Calculated properties

Formula	System	Method	Closest bonding distance of adsorbate C to surface Pt [Å]
CO adsorbed on the clean Pt(111) surface	molecular adsorption, coverage 0.94 nm⁻²	rev-vdW-DF2	2.10